Simulation summary

Cr₃O₄F₂ (space group P4₂/mnm, no. 136); r²SCAN+rVV10; density 4.79 g/cm³; energy above competing phases 36 meV/atom; cohesive energy 5.28 eV/atom; states at Fermi level 0.29 per eV per atom
CrZnRb₂F₆ (space group P4/mmm, no. 123); HSE06; volume 14.8 Å³/atom
AgCs₂TeCl (space group P-6m2, no. 187); r2SCAN; net magnetic moment 0.00 μB/atom
AlInFe₆H₂ (space group Fm-3m, no. 225); r2SCAN; calculated band gap 0.00 eV
BiCeSe₂F₂ (space group R-3m, no. 166); r²SCAN+rVV10 (remark: the magnetic order is undecided); largest atomic moment 0.96 μB; magnetisation 0.08 T; lead of parallel spins over the best other order 0.0 meV per magnetic atom
FeCaF₆ (space group P-1, no. 2); r²SCAN+U (remark: the magnetic order is undecided); largest atomic moment 3.29 μB; magnetisation 0.00 T; lead of parallel spins over the best other order -0.5 meV per magnetic atom
Li₃BAs₂Se₈ (space group P-4, no. 81); r2SCAN; Bader charge of Se -0.58 e
Fr3SnBr5 (space group C2/c); HSE06; calculated band gap 3.57 eV
Pd₃Li (space group Cmmm, no. 65); PBEsol; density 9.70 g/cm³; states at Fermi level 0.95 per eV per atom
CdNa₂Se₂ (space group Iba2, no. 45); HSE06; formation energy -1.00 eV/atom
HfZnAc₂O₆ (space group I4/m, no. 87); HSE06; calculated band gap 4.90 eV
Pt₃Ni₄Nb₂Ti (space group Cm, no. 8); r2SCAN; net magnetic moment 0.00 μB/atom